First-principles data

bct tin in I4/mmm, #139 | rVV10 | Debye temperature from elastic constants: 128.0 K [measured: Sn (I41/amd): Debye temperature = 200 K (calorimetric, limit T to 0 K)]